{"formula": "W2TiMoTe8", "sg": "P3m1", "case": "uniaxial strain ∥ [1-100]: -1.6%", "xc": "rev-vdW-DF2", "density of electronic states g(E) within roughly 0.4 eV on either side of the Fermi level [states/eV per atom]": 0.343, "strain energy E_s [meV/atom]": 1.666, "σ (uniaxial, tension positive) [GPa]": -1.326}
{"formula": "Lu2AsTe", "sg": "P3m1", "xc": "HSE06", "density of electronic states g(E) within roughly 0.4 eV on either side of the Fermi level [states/eV per atom]": 0.337}
{"formula": "Ta5VPt2", "sg": "P-4m2", "case": "FM ordering", "xc": "TM", "density of electronic states g(E) within roughly 0.4 eV on either side of the Fermi level [states/eV per atom]": 0.981, "spin polarisation in the vicinity of the Fermi level [%]": 7.51, "maximum spin magnetic moment on a single atom [μ_B]": 0.656}
{"formula": "Ti3CoS6", "sg": "R-3", "xc": "r2SCAN", "density of electronic states g(E) within roughly 0.4 eV on either side of the Fermi level [states/eV per atom]": 0.506}
{"formula": "La2CoGa10", "sg": "I4/mmm", "xc": "PBEsol", "density of electronic states g(E) within roughly 0.4 eV on either side of the Fermi level [states/eV per atom]": 0.317}
{"formula": "BaFePtP2", "sg": "F222", "xc": "rev-vdW-DF2", "density of electronic states g(E) within roughly 0.4 eV on either side of the Fermi level [states/eV per atom]": 0.663, "maximum spin magnetic moment on a single atom [μ_B]": 1.410}
{"formula": "GePb8C3", "sg": "P3m1", "xc": "HSE06", "density of electronic states g(E) within roughly 0.4 eV on either side of the Fermi level [states/eV per atom]": 0.333}
{"formula": "MnAu9Cu2", "sg": "P4/mmm", "xc": "PBEsol", "density of electronic states g(E) within roughly 0.4 eV on either side of the Fermi level [states/eV per atom]": 0.373, "spin polarisation in the vicinity of the Fermi level [%]": -28.14, "maximum spin magnetic moment on a single atom [μ_B]": 4.027}
{"formula": "NiSb4Te7", "sg": "P-3m1", "xc": "r2SCAN+rVV10", "density of electronic states g(E) within roughly 0.4 eV on either side of the Fermi level [states/eV per atom]": 0.442}
{"formula": "MgAgZn2Se4", "sg": "C2", "xc": "optPBE-vdW", "density of electronic states g(E) within roughly 0.4 eV on either side of the Fermi level [states/eV per atom]": 0.573}
{"formula": "CrAu3", "sg": "P63/mmc", "case": "AFM ↑↓↑↓", "xc": "r2SCAN", "density of electronic states g(E) within roughly 0.4 eV on either side of the Fermi level [states/eV per atom]": 0.455, "maximum spin magnetic moment on a single atom [μ_B]": 3.586, "energy relative to the ferromagnetically initialized state [meV per Cr atom]": 4.498}
{"formula": "Zr8Fe2InGa5", "sg": "I4/mmm", "xc": "PBEsol", "density of electronic states g(E) within roughly 0.4 eV on either side of the Fermi level [states/eV per atom]": 0.739}
{"formula": "PdCu4", "sg": "P42/m", "case": "-2.4% isotropic strain within the (001) plane", "xc": "v2-sregTM", "density of electronic states g(E) within roughly 0.4 eV on either side of the Fermi level [states/eV per atom]": 0.335}
{"formula": "Lu8AsPS4", "sg": "Amm2", "xc": "PBEsol", "density of electronic states g(E) within roughly 0.4 eV on either side of the Fermi level [states/eV per atom]": 0.500}
{"formula": "Te3P4", "sg": "R-3m", "case": "using the Te3As4 cell parameters", "xc": "r2SCAN+D3(BJ)", "remark": "doubtful: a control may not isolate what it is meant to, or may not be quite as described", "density of electronic states g(E) within roughly 0.4 eV on either side of the Fermi level [states/eV per atom]": 0.275}
{"formula": "SrCaMgAl7", "sg": "P-4m2", "xc": "MVS", "density of electronic states g(E) within roughly 0.4 eV on either side of the Fermi level [states/eV per atom]": 0.204}